Computed values

Compound, Space group, Functional, Remark, Energy relative to the composition-weighted average of Sc4Pt2CuZn and Sc4Pt2CuCd in their R-3m forms [meV/atom]
Sc8Pt4Cu2ZnCd, "P2/m, #10", optPBE-vdW, doubtful: it includes the strain energy of another functional's geometry, 1.088